According to HSE, Al4As5In2Sb in P3m1 (-0.5% equibiaxial strain in (0001)) has an electron band mass of 0.11 m_0.
According to LDA, BeCd5S5Se in Cm has an electron band mass of 0.13 m_0.
At the SCAN level, the cesium mercury scandium chloride CsHgScCl6 in P312 shows an electron band mass of 1.07 m_0.
At the r²SCAN+rVV10 level, C4Cl3CoO4Si in R3 shows an electron band mass of 6.66 m_0.
According to rVV10, F7PSi in P-1 (remark: doubtful) has an electron band mass of 2.24 m_0.
According to LDA, SnPt2S3Se3 in P3m1 has an electron band mass of 0.48 m_0.
At the GFN1-xTB (tight binding) level, AlB4N5 in I-4 (-3% uniaxial strain along [001]) shows an electron band mass of 2.12 m_0.
According to WC, the strontium lead tin oxide SrPbSn2O6 in I-42m (+3% equibiaxial strain in (100)) has an electron band mass of 0.44 m_0.